Calculated properties

## CHC(O)CF(O)O(a) → CHC(O)CFO(a) + O(a) on the Cu(111) facet
optB88-vdW//rev-vdW-DF2 results
remark: not checked against measurements
ΔE_rxn (species adsorbed separately): -0.55 eV

## a shorted capacitor of tetragonal (P42/nmc) ZrO2 (100) between Ti-ended TiN(111) electrodes, 8 cation planes thick, clamped to the polar phase's lattice, pseudocubic indices, fourfold axis in the plane along the polar phase's long axis, rock-salt TiN strained to fit the film, abrupt single-domain model
LDA on r2SCAN+rVV10 geometries results
remark: not checked against measurements; a band edge is near the Fermi level in r2SCAN+rVV10, so carriers may spill into the film
magnitude of the film's internal electric field along the surface normal: 0.0 MV/cm

## isolated slab with 6 metal-atom layers built from bulk ferroelectric Pca21 ZrO₂ in the (001) orientation, polar axis c, at -1.5% biaxial strain, with 1 × (OH⁻ added on the positive face and H⁺ added on the negative face) per 26 Å² cell
r2SCAN on r2SCAN+rVV10 geometries results
remark: not checked against measurements; rough, as the bare film leaves this phase
reaction energy ΔE per +/− charge pair deposited on the surfaces of the adsorbate-free slab, with H₂O as reactant (negative if downhill): -0.757 eV

## amorphous In2O3, O atom (bonded to 4 In; 3.01 Å from the defect) at interstitial H (charge +1; as a hydroxyl; nearest metals In at 2.6 Å, In at 2.6 Å, In at 2.7 Å, In at 3.1 Å and In at 3.3 Å)
DFT (r2SCAN) results
remark: not checked against measurements; a learned potential made the glass; without the cell's charged background, about 0.2 eV higher per unit of positive charge; with the core hole its sign may differ
ΔEB(O 1s, initial state) with respect to the pristine-film O average: -0.10 eV
initial-state contribution to the O 1s binding energy shift, referenced to the same atom with no defect present: -0.06 eV

## β-Si3N4 (P63/m), Rh on Si's site, net spin 0 μB at charge -3 and 1 μB at charge -4
hybrid DFT (HSE06) results
remark: one charge is never the lowest (negative U); the spin is unsure; an unsure charge correction; such energies were too low in their lab check
classical (Franck-Condon) emission energy for radiative electron capture at charge -3: 0.16 eV
vertical optical ionization energy, electron to the conduction band, initial charge state -4: 2.19 eV
vertical optical emission energy, defect to valence band, charge -4 before capture: 3.58 eV
vertical optical transition energy for hole ionization at q = -3: 5.61 eV

## (2×1)-reconstructed Si(100) surface with each dimer atom capped by one H, C atom (in CH3Zn; bonded to 3 H and Zn) of reacted ZnMe2 (split into CH3Zn (on Si) and CH3 (on Si)), coverage 0.85 per nm²
PBEsol ΔSCF on r2SCAN+rVV10 geometries results
remark: not checked against measurements; other products may be lower; a charge-transfer final state, so the main line may lie higher
core-level C 1s binding-energy shift (relative to C bonded to 3 H and Zn in gaseous ZnMe2): -1.06 eV

## CH₃NH₂(ads) on TiN(100) with N/Ti termination
detailed balance with unit sticking on optB88-vdW//rev-vdW-DF2 results
remark: the same calculation in rev-vdW-DF2 missed its lab check on binding energies
log10 k_des (s⁻¹) at 200 °C: 6.0
log10 k_des (s⁻¹) at 300 °C: 7.8
log10 k_des (s⁻¹) at 400 °C: 9.0

## α-quartz silica, Mg–H complex (Mg_Si–Hᵢ), net spin 0 μB at charge +1 and 1 μB at charge 0, in a metastable form at charge +1
HISS results
remark: it has rearranged away from the named sites; a lower electronic state was found; one vibration describes it poorly; from an extrapolated curve; such barriers missed their lab check, and real ones can be far lower
classical electron capture barrier at charge +1 from the configuration coordinate diagram: 0.14 eV

## amorphous Al₂O₃ sandwiched between TiN(001) electrodes, Al atom (bonded to 4 O at 1.79 to 1.82 Å; 2.7 Å into the amorphous Al2O3 from the electrode's outer plane) in a stack
r2SCAN ΔSCF results
remark: atoms' shifts narrowly missed their lab check; one small model of the interface; the stack has a lower, rebuilt form; the shift's zero is unsure by a few tenths of an eV; the frozen core made Al's shifts 12% off in test molecules
ΔEB(Al 2p) relative to the a-Al₂O₃ average taken 3–5.5 Å from the metal electrode: -0.04 eV

## the gas-phase ion-pair formation e⁻ + SiH2(OMe)2 → SiH(OMe)2⁺ + H⁻ + e⁻
PBE0-D3(BJ)//ωB97X-D3(BJ) results
remark: not checked against measurements
reaction threshold energy from thermochemistry at 0 K: 9.68 eV

## Ga/Ta co-substituted Pca2₁ HfO₂ (Ga on 12.5% of cation sites, Ta on 12.5% of cation sites), stress-free, one quasi-random Hf24Ga4Ta4O64 cell
r2SCAN+rVV10 results
CN_eff(Ga): 5.4
mean bond distance of Ga to its bonded neighbours: 2.008 Å
CN_eff(Hf): 6.5
mean bond distance of Hf to its bonded neighbours: 2.116 Å
CN_eff(Ta): 6.4
mean bond distance of Ta to its bonded neighbours: 2.032 Å

## clean Ru(0001) surface, Si atom (in C6H14NSi; bonded to N, and to 3 Ru of the surface) of reacted SiH3(NiPr2) (split into C6H14NSi (on Ru) and 3 × H (on Ru)), coverage 0.99 per nm²
RPBE ΔSCF on r2SCAN+rVV10 geometries results
remark: its lab check passed, but had no case like this; other products may be lower
EB(Si 2p3/2) (EF = 0, calibrated to one experimental line): 99.18 eV

## the gas-phase ion-pair formation e⁻ + ReOF5 → ReF5⁺ + O⁻ + e⁻
ωB97M-V//ωB97X-D3(BJ) results
remark: not checked against measurements
reaction threshold energy from thermochemistry at 0 K: 13.54 eV

## wurtzite AlN co-doped with Mg (12.5% of cation sites) and W (4.17% of cation sites), stress-free, one quasi-random Al40Mg6W2N48 cell, single domain
hybrid DFT (HSE06) results
remark: not checked against measurements
e33 piezoelectric coefficient: 1.83 C/m²
e31 piezoelectric coefficient: -0.59 C/m²
e15 piezoelectric coefficient: -0.27 C/m²
effective thin-film piezoelectric coefficient e31,f: -1.28 C/m²

## pristine surface of amorphous InGaZnO₄, C atom (in C6H18N3Ti; bonded to 3 H and N; one of 6 alike) of reacted Ti(NMe2)4 (split into C6H18N3Ti (on O and Zn) and C2H6N (on Ga)), coverage 0.86 per nm²
PBEsol ΔSCF on r2SCAN+rVV10 geometries results
remark: not checked against measurements; one small patch, and a learned potential made the glass; other products may be lower
C 1s binding energy shift relative to C bonded to 3 H and N in gas-phase TDMAT: 0.82 eV

## amorphous Al₂O₃ with 7.2 OH per 100 Å² of surface, MoCl5 adsorbed on a full inhibitor layer of (dimethylamino)trimethylsilane (bound by SiMe3(NMe2) + H* → SiC3H9* + C2H7N; 2.7 per nm²), 1.11 nm² cell, gas at 10 Pa
transition-state theory on r2SCAN+rVV10 results
remark: not checked against measurements; one patch of a glass that a learned potential made; the slab has a lower form; with estimated vibrations
log10 θeq of the intact molecule at 400 °C, neglecting reactions: -8.5

## unsaturated bond on a Ga atom bonded to three N atoms, close to the interface of SiO₂ on the polar faces of GaN, 0.7 Å into the GaN from interface 1, the Ga face, (0001), of GaN against SiO2, total charge 0, reaction: among the atoms of Ga• + HF, a step that breaks N-Ga, Ga-F and O-H and forms Ga-H, Ga-F and Ga-O
LC-ωPBE + transition-state theory with a kT/h prefactor results
remark: one path at one site in one model; a more direct path may be much lower; more than one step, with one saddle converged; not checked against measurements
log10 of the ZPE-corrected forward rate constant in s⁻¹ at 125 °C: -9.3
log10 of the ZPE-corrected forward rate constant in s⁻¹ at 400 °C: 0.0
log10 kr (s⁻¹, ZPE-corrected, T = 125 °C): 5.7
log10 kr (s⁻¹, ZPE-corrected, T = 400 °C): 8.9

## cyclo-CH(CH₂CH₃)CH₂CH₂CH₂CH₂ adsorbed on Ir(111)
optB88-vdW//rev-vdW-DF2 results
remark: the same calculation in rev-vdW-DF2 missed its lab check
binding energy to the surface (negative if bound): -0.97 eV
formation energy ΔEf with respect to gaseous CH₄ and H₂: 3.68 eV

## amorphous In-Ga-Zn oxide (In:Ga:Zn = 3:1:1), O atom (bonded to 4 Zn; 3.02 Å from the defect) at an O vacancy (charge 0; the missing O was bonded to 1 In and 3 Zn; nearest metals In at 1.2 Å, Zn at 2.0 Å, Zn at 2.4 Å, Zn at 2.8 Å and Zn at 3.3 Å)
DFT (r2SCAN) results
remark: not checked against measurements; a learned potential made the glass; with the core hole its sign may differ
ΔEB(O 1s, initial state) with respect to the pristine-film O average: 0.62 eV
initial-state contribution to the O 1s binding energy shift, referenced to the same atom with no defect present: 0.24 eV

## free-standing Hf₀.₅Zr₀.₅O₂ slab (parent phase: monoclinic P21/c, orientation: (1̄01), cation layers: 8), Hf and Zr in alternate planes, with 3 × (O replaced by 2 F) on each face per 35 Å² cell
one-shot HSE06 on r2SCAN+rVV10 orbitals and geometries results
remark: not checked against measurements; the k-mesh can miss a band edge
ionisation energy (mean of both faces): 9.23 eV
electron affinity averaged over both surfaces: 3.60 eV
calculated band gap (counting any surface states): 5.6 eV

## Al₃YN₄ (#8), Ni substituting for Al, an ordered alloy, on the 2a site with 4 N neighbours at a mean 1.96 Å
hybrid DFT (HSE06) results
r_min(Ni–N), charge state q = -1: 2.02 Å
off-center displacement of Ni (charge state -1): 0.30 Å
r_min(Ni–N), charge state q = -2: 2.04 Å
off-center displacement of Ni (charge state -2): 0.62 Å

## heavily Ga-doped 4H-SiC (P6_3mc) with 6.25% substitution on the Si sublattice (3.0×10²¹ cm⁻³), periodic array of neutral dopants, site beside 4 C (hexagonal), at the undoped r2SCAN lattice, a competing form, moved to the site beside 4 C (quasi-cubic), site symmetry 3m
DFT (r2SCAN) results
remark: not checked against measurements
total energy relative to the favored structure with 3m site symmetry: 0.04 eV
average first-shell distance around gallium: 1.986 Å
length of the shortest bond to gallium: 1.962 Å
maximum Ga–ligand bond length: 1.994 Å
distance of Ga from the ideal lattice position: 0.04 Å

## reaction TaCp2* → Ta(Cp)* + (Cp)* on Si-terminated TaSi2(10-12)
optB88-vdW//rev-vdW-DF2 results
remark: this method puts whole depositions too far uphill
ΔE_rxn (species adsorbed separately): -1.05 eV

## an isolated pair of neutral Rh and Hg atoms, lowest electronic state found, positive if the Hg end is positive
scalar-relativistic r2SCAN results
dipole moment with the atoms 1.5 Å apart: -0.76 D
dipole moment with the atoms 1.6 Å apart: -0.83 D
dipole moment with the atoms 1.8 Å apart: -0.84 D
dipole moment with the atoms 2 Å apart: -0.67 D
dipole moment with the atoms 2.2 Å apart: -0.63 D
dipole moment with the atoms 2.4 Å apart: -0.64 D

## cubic yttrium oxide (#206), F–N complex (F_O–N_O), in its lowest form at each charge
hybrid DFT (HSE06) results
remark: not checked against measurements
lowest principal elastic dipole moment at charge 0 (positive sign: defect expands the lattice): 2.4 eV
intermediate eigenvalue of the elastic dipole tensor in charge state 0 (positive for lattice expansion): 3.4 eV
maximum eigenvalue of the elastic dipole tensor Pij for q = 0 (positive = expansive): 5.4 eV

## Ga-Zn-O in the amorphous phase (Ga:Zn at. ratio 1:1), O atom (bonded to 3 Ga; 2.50 Å from the defect) at an O vacancy holding one H (charge -1; as H on metal; the missing O was bonded to 3 Ga; nearest metals Ga at 1.8 Å, Ga at 1.9 Å, Ga at 2.3 Å, Zn at 3.1 Å and Zn at 3.2 Å)
DFT (r2SCAN) results
remark: not checked against measurements; a learned potential made the glass; metals trap two of the electrons, and in HSE06 such forms are almost never as stable as charge +1; without the cell's charged background, about 0.2 eV higher per unit of positive charge; with the core hole its sign may differ
ΔEB(O 1s, initial state) with respect to the pristine-film O average: -0.27 eV
initial-state contribution to the O 1s binding energy shift, referenced to the same atom with no defect present: 0.00 eV

## gaseous SbHBr2⁻, doublet, anion of: dibromohydridoantimony
ωB97X-D3(BJ) results
harmonic vibrational wavenumber (mode 1 of 6, in increasing order): 47 cm-1
harmonic vibrational wavenumber (mode 2 of 6, in increasing order): 74 cm-1
harmonic vibrational wavenumber (mode 3 of 6, in increasing order): 154 cm-1
harmonic vibrational wavenumber (mode 4 of 6, in increasing order): 158 cm-1
harmonic vibrational wavenumber (mode 5 of 6, in increasing order): 726 cm-1
harmonic vibrational wavenumber (mode 6 of 6, in increasing order): 2013 cm-1

## Si substituting for Cu at the coincidence interface of Al-terminated θ-CuAl2(001) with TiN(001), one solute atom per 0.72 nm², matched at 1:4 surface cells, rotated by 0°, TiN strained by 0.3% and 0.3%
RPBE results
remark: not checked against measurements; an idealized interface, with no sites tried inside the TiN
E_seg,min (from a substitutional site in bulk CuAl₂, negative if bound): 0.37 eV

## anatase-type TiO₂ with Ti-site co-doping by 1 In and 1 V per 8 formula units, lowest arrangement found, stress-free, space group Cmm2
r2SCAN+rVV10 results
remark: not checked against measurements
CN_eff(In): 5.8
maximum displacement d_max of In from its ideal site: 0.01 Å
average V–ligand bond length: 1.798 Å
minimum bond length around V: 1.745 Å
CN_eff(V): 4.9
maximum displacement d_max of V from its ideal site: 0.28 Å

## Pt2Si (I4/mmm), Si vacancy
RPBE results
remark: the same calculation in r2SCAN missed its lab check on diffusion in compounds; a lower path may exist
in-plane migration energy Em (⊥ c): 2.71 eV
basal-plane diffusion activation energy Q, E_f + Em, stoichiometric composition at 300 °C: 3.75 eV
migration barrier along c: 3.51 eV
Q∥c (formation plus migration), stoichiometric crystal at 300 °C: 4.55 eV

## aqueous reaction of HF plus H₃O⁺ with B(OH)₂-OSi(OH)₃ (a cluster representing borosilicate glass) that breaks the B-O bond, 3 further explicit waters, etchant at 1 mol/L, its parts already together, associative path
ωB97M-V/SMD//B3LYP-D4 results
remark: this method missed its lab check
contribution of the gas-phase electronic energy to Δ‡G at T = 25 °C: -56.2 kJ mol⁻¹
implicit-solvent correction to the activation free energy at 25 °C: 36.1 kJ mol⁻¹
zero-point component ΔE_ZPE of the Gibbs activation energy at 25 °C: 9.2 kJ mol⁻¹
thermal enthalpy contribution to the Gibbs free energy of activation at 25 °C: -1.5 kJ mol⁻¹
−TΔS contribution to ΔG‡ at 25 °C: 59.0 kJ mol⁻¹

## platinum (#225), freestanding (111) thin film (t = 1.13 nm), 5 atomic layers, 300 K, current along [10-1]
r2SCAN on rescaled PBEsol geometries results
remark: not checked against measurements
conductance per unit width in the ballistic limit: 27.4 G₀/nm
G_ballistic/A: 1.87 ×10¹⁵ S/m²
specific ballistic conductance (G/A) divided by its bulk value: 0.918
relative conductivity σ/σ_bulk (constant-τ approximation, same τ for both): 0.703